DFT results

At the GGA-PBEsol level, AuLaSiH [P3m1] shows an enthalpy of formation of -0.8 eV atom⁻¹.

At the r2SCAN+rVV10 level, NaPb2BiS4 [P4/nmm] shows an enthalpy of formation of -0.7 eV atom⁻¹.

At the r2SCAN+rVV10 level, LiBeF3 [Cc] shows an enthalpy of formation of -3.4 eV atom⁻¹. Measurements on LiBeF3 (phase not stated) find a formation enthalpy of -394.8 kcal/mol (298 K).

At the r2SCAN+rVV10 level, Rb2Se2 [P-62m] shows an enthalpy of formation of -1.1 eV atom⁻¹.

At the r2SCAN+rVV10 level, BeSr$_2$Sb$_2$ [Ibam] shows an enthalpy of formation of -0.9 eV atom⁻¹.

According to r2SCAN+rVV10, thallium selenite [C2/m] has an enthalpy of formation of -0.9 eV atom⁻¹.

At the HSE06+D3 level, lutetium chloride [P6$_3$/mmc] shows an enthalpy of formation of -2.4 eV atom⁻¹. When LuCl3 (C2/m) is measured, the formation enthalpy is -227.8 kcal/mol (298 K, solution calorimetry).

At the r2SCAN+rVV10 level, PtIrBa$_2$Br [P$\bar{6}$m2] shows an enthalpy of formation of -1.2 eV atom⁻¹.

According to r²SCAN, Au$_2$RaSi$_2$ [I4/mmm] has an enthalpy of formation of -0.3 eV atom⁻¹.

According to rev-vdW-DF2, rhombohedral cesium lead fluoride has an enthalpy of formation of -2.6 eV atom⁻¹.

At the GGA-PBE level, PdSr$_2$ [I4/mmm] shows an enthalpy of formation of -0.4 eV atom⁻¹.

According to r²SCAN, W$_2$TaKO$_9$ [Cm] has an enthalpy of formation of -2.6 eV atom⁻¹.